{"compound": "tetragonal MoSi2", "space_group": "I4/mmm", "system": "Sc substitutional on Mo", "method": "r²SCAN", "Sc Bader charge [e]": 1.33, "atomic magnetic moment of scandium [μB]": 0, "relaxation volume [Å³]": 7.0, "shortest Sc-Si interatomic distance [Å]": 2.64, "shortest Sc-Mo interatomic distance [Å]": 3.20}
{"compound": "Pd2Si", "space_group": "P-62m", "system": "Sc on Pd's site, the lowest of the inequivalent sites", "method": "r²SCAN", "Sc Bader charge [e]": 1.66, "atomic magnetic moment of scandium [μB]": 0, "relaxation volume [Å³]": 6.1, "shortest Sc-Pd interatomic distance [Å]": 2.77, "shortest Sc-Si interatomic distance [Å]": 2.84}
{"compound": "hexagonal Ru", "space_group": "P63/mmc", "system": "Sc substitutional", "method": "r²SCAN", "Sc Bader charge [e]": 1.49, "atomic magnetic moment of scandium [μB]": 0, "shortest Sc-Ru interatomic distance [Å]": 2.70}
{"compound": "Ni2Al3", "space_group": "P-3m1", "system": "Sc on Ni's site", "method": "r²SCAN", "Sc Bader charge [e]": 1.24, "atomic magnetic moment of scandium [μB]": 0, "relaxation volume [Å³]": 18.2, "shortest Sc-Al interatomic distance [Å]": 2.61, "shortest Sc-Ni interatomic distance [Å]": 2.68}
{"compound": "cubic HfC", "space_group": "Fm-3m", "system": "vacancy-mediated Sc diffusion, on Hf's site, paired with a vacancy of Hf", "method": "r²SCAN", "Bader charge on Sc at the saddle point [e]": 1.71, "Sc magnetic moment at the saddle point [μB]": 0, "saddle-point relaxation volume [Å³]": 4.7, "d_min(Sc-C) at the TS [Å]": 2.11}
{"compound": "cubic TiC", "space_group": "Fm-3m", "system": "vacancy-mediated Sc diffusion, on Ti's site, paired with a vacancy of Ti", "method": "r²SCAN", "Bader charge of Sc in the lowest-energy configuration [e]": 1.65, "μ(Sc) in the lowest-energy state [μB]": 0, "ground-state relaxation volume [Å³]": 2.6, "closest Sc-C contact in the lowest-energy structure [Å]": 2.21}
{"compound": "an extra Sc atom in organosilicate glass (SiCOH) with two methyl groups to three Si", "system": "charge +1, mean over cells", "method": "r²SCAN", "remark": "the glass is a bond-switching model; charge or spin leaves the guest in some cells; an electronic state is unsure; a saddle is unconfirmed", "Bader charge of Sc at the highest-energy point of the migration path [e]": 1.76, "N↑ − N↓ at the saddle point of migration [μB]": 0.0, "Sc nearest-neighbor distance at the top of the migration barrier [Å]": 1.86, "glass strain energy at the top of the migration barrier [eV]": 7.95}